1. BaSiO3 in P21/c: r²SCAN depth of the hole polaron level 2.34 eV, energy gain upon hole self-trapping 0.964 eV
2. monoclinic ZrO2 in P21/c: r²SCAN depth of the hole polaron level 1.26 eV, energy gain upon hole self-trapping 0.38 eV, depth of the small hole polaron state localised on oxygen 1.26 eV
3. β-zinc molybdenum oxide: r2SCAN+rVV10 depth of the hole polaron level 1.37 eV, energy gain upon hole self-trapping 0.36 eV
4. NaNb3O8 (sodium triniobate) in Ibam: r²SCAN depth of the hole polaron level 1.49 eV, energy gain upon hole self-trapping 0.42 eV, depth of the small hole polaron state localised on oxygen 1.49 eV
5. Sr3Al2O6 (tristrontium aluminate) in I4/mmm: r²SCAN depth of the hole polaron level 1.00 eV, energy gain upon hole self-trapping 0.24 eV
6. ν-dysprosium orthoborate: r²SCAN depth of the hole polaron level 2.85 eV, energy gain upon hole self-trapping 1.03 eV
7. Mg2O(SO4) in C2/m: r2SCAN+rVV10 depth of the hole polaron level 2.96 eV, energy gain upon hole self-trapping 1.33 eV
8. alpha-LiAlH4 in P21/c: r²SCAN depth of the hole polaron level 2.91 eV, energy gain upon hole self-trapping 0.857 eV